Within TASK, an O vacancy with 2 Al in place of 2 Hf beside it near the interface of amorphous HfO2 on amorphous In2O3 (0.0 Å into the amorphous HfO2 from interface 1) (remark: one site in one model; a metastable level in HSE06; the defect moves or rebonds away from this site; a nearby site is lower; a lower state of another sort isn't counted; the same calculation in HSE06 missed its lab check) is found to have a +1/0 CTL referenced to the VBM of amorphous In$_{2}$O$_{3}$ of 0.55 eV.